Computed values

Ta(110)/Lu2Si2O7(110) Schottky contact, lattice match 2
functional: r²SCAN+rVV10 with HSE06 band edges
remark: this method failed a lab check: a barrier's change between two metals on one substrate
electron Schottky barrier: 1.43 eV
hole Schottky barrier: 5.30 eV

Na(110) deposited on Ti2GaC(0001)
functional: r²SCAN+rVV10
work of interfacial separation: 1.37 J m⁻²
minimum interfacial distance: 3.06 Å
contact potential across the interface: -1.96 eV

Mo0.25W0.75S2 on HfSe2
functional: r²SCAN+rVV10 with HSE06 band edges
CBO (Mo0.25W0.75S2 − HfSe2): 0.819 eV

La3AlO6 in Cmc2_1
functional: r2SCAN
net magnetization: 0.00 μ_B/atom